Formula & Symmetry & Method & Remark & Result \\
\hline
CaHfZnSb$_3$ & P2$_1$/m, #11 & r2SCAN+rVV10 & - & mean interband ε2 from 800 to 2500 nm 14 \\
Sr$_5$In$_3$ & I4/mcm, #140 & r²SCAN & - & plasma frequency 1.78 eV; rms Fermi velocity 2.64 ×10⁵ m/s; resistivity times mean free path 43.6 ×10⁻¹⁶ Ω m²; lowest plasma frequency 1.74 eV; highest plasma frequency 1.85 eV; resistivity times mean free path along best axis 40.4 ×10⁻¹⁶ Ω m² \\
SrScO(AsO4) & C2/c & r²SCAN & - & electrons per atom (filled shells, O 2p) 5.0; band centre from the valence band top (filled shells, O 2p) -2.71 eV \\
UTl5Te4 & #12 & r2SCAN+rVV10 & - & electrons per atom (filled shells, Te 5s) 1.7; band centre from the Fermi level (filled shells, Te 5s) -11.21 eV; electrons per atom (filled shells, Te 5p) 4.3; band centre from the Fermi level (filled shells, Te 5p) -2.56 eV \\
NbAsO$_4$ & P2$_1$, #4 & r2SCAN shifted to the HSE06 gap & - & refractive index at 589 nm (along b) 1.97; refractive index at 589 nm (along a) 2.04; refractive index at 589 nm (perpendicular to the ab plane) 2.11 \\
ScHfRhZn & P4mm, #99 & r²SCAN & - & interband ε2 (3 eV) 9.1; interband ε2 (5 eV) 12 \\
K$_2$SrUCl$_8$ & P2/m, #10 & r2SCAN+U & - & energy of formation -2.30 eV per atom \\
BaGaBi & P6$_3$mc, #186 & r2SCAN+rVV10 & - & mean Bader basin volume (Ba) 30.7 Å³; mean Bader basin volume (Ga) 26.5 Å³; mean Bader basin volume (Bi) 43.7 Å³ \\
Sr3Pd2Ga9 & Immm & r²SCAN & - & elastic constant (C44) 47.5 GPa; elastic constant (C55) 48.9 GPa; elastic constant (C66) 44.8 GPa \\
CrTa$_3$(PO$_4$)$_6$ & R3, #146 & r2SCAN+U & - & gap slope with pressure -5.9 meV/GPa; calculated gap slope with log volume 0.40 eV; calculated least direct gap slope with log volume 0.48 eV; log moment slope with log volume -0.05; hydrostatic bulk modulus 68.1 GPa \\
LaPd$_2$SnSb & P4/nmm, #129 & r²SCAN & - & permittivity at 633 nm (ε1) -1.8; permittivity at 633 nm (ε2) 16 \\
Mn5GeB2 & I4/mcm & r²SCAN & - & site moments (Ge) -0.15 μB; site moments (B) -0.17 μB \\
CsAg$_2$Br$_3$ & Cmcm, #63 & r2SCAN+rVV10 & - & mean electron mass 0.36 electron masses \\
TaNb$_3$(PO$_4$)$_6$ & R3, #146 & r²SCAN & - & density 3.49 g/cm³ \\
Rb$_3$Sb$_2$Br$_9$ & P$\bar{3}$m1, #164 & r2SCAN+rVV10 shifted to the HSE06 gap & - & calculated onset above band gap 0.04 eV; onset of direct absorption at 10 per μm 2.69 eV; direct absorption at 589 nm 0.00 per μm; efficiency of an ideal solar cell 0.5 μm thick by direct absorption 14.4 % \\
Cs2Sn2Te2Se & C2/m & r2SCAN+rVV10 shifted to the HSE06 gap & - & refractive index at 589 nm (at 16° from a) 2.02; refractive index at 589 nm (at 49° from c) 3.60; refractive index at 589 nm (along b) 4.14 \\
Hf$_3$Zr$_2$Si$_4$ & P2$_1$/c, #14 & r²SCAN & - & electrons per atom (filled shells, Hf 5d) 3.3; band centre from the Fermi level (filled shells, Hf 5d) -2.20 eV; electrons per atom (filled shells, Zr 4d) 3.1; band centre from the Fermi level (filled shells, Zr 4d) -1.92 eV; electrons per atom (filled shells, Si 3p) 2.9; band centre from the Fermi level (filled shells, Si 3p) -3.10 eV \\
CaBi$_2$O$_6$ & P$\bar{3}$1m, #162 & r²SCAN & - & electrons per atom (filled shells, Bi 6s) 1.0; band centre from the valence band top (filled shells, Bi 6s) -8.35 eV; electrons per atom (filled shells, Bi 6p) 1.1; band centre from the valence band top (filled shells, Bi 6p) -3.51 eV; electrons per atom (filled shells, O 2p) 5.0; band centre from the valence band top (filled shells, O 2p) -1.60 eV \\
CuNi$_2$Ge$_4$O$_{12}$ & P$\bar{1}$, #2 & HSE06 & - & calculated band gap 1.07 eV \\
Ba$_5$P$_4$ & Cmce, #64 & HSE06 + SOC & - & electron mass in the lightest direction 1.3 m_e; electron mass in the heaviest direction 7.8 m_e; electron density of states mass 5.6 m_e; effective density of conduction states at 300 K 3.3e+20 per cm³; hole mass 0.81 m_e; hole mass in the lightest direction 0.44 m_e \\
Ti2Ni2GaSb & I-42d & r²SCAN & - & energy of formation -0.65 eV per atom \\
Zr6TaIn5 & Cmmm & r²SCAN & - & states at the Fermi level 0.62 per eV per atom \\
Ba$_8$IrZn$_2$ & C2/m, #12 & r2SCAN+rVV10 & - & elastic constant (C46) -0.3 GPa \\
Na$_2$Er$_2$HfS$_6$ & C2/m, #12 & r²SCAN & 4f levels left out & energy above hull 7 meV/atom; density 4.87 g/cm³; formation energy with spin-orbit coupling -2.044 eV/atom \\